Simulation summary

Crystal	Method	Remark	Activation barrier from the adsorbed reactant [eV]
loss of one H atom from adsorbed CH3CH(CH3)CH2CH(CH3)CH3 to the Ru(10-15) surface, leaving CH3CH(CH3)CH2C(CH3)CH3* and H*	RPBE//rev-vdW-DF2	the reactant is unbound in this method, so this means little	0.87